First-principles data

MgPd₂Cu (I4/mmm), pair: Cu Pd by PET-MAD, in a cluster expansion on structures that the potential relaxed and DFT didn't => order–disorder transition temperature from an MLIP-based cluster expansion 2370 K, fraction of antisite defects at 1000 K (ML potential cluster expansion) 1.1 %, ordering energy ΔE_ord (CE trained on ML potential energies) 96 meV per atom
gupeiite (triiron silicide) by PET-OMATPES, in a cluster expansion on structures that the potential relaxed and DFT didn't => order–disorder transition temperature from an MLIP-based cluster expansion 1240 K, complete disordering temperature (MLIP-based cluster expansion) 1310 K, fraction of antisite defects at 1000 K (ML potential cluster expansion) 0.2 %, ordering energy ΔE_ord (CE trained on ML potential energies) 86 meV per atom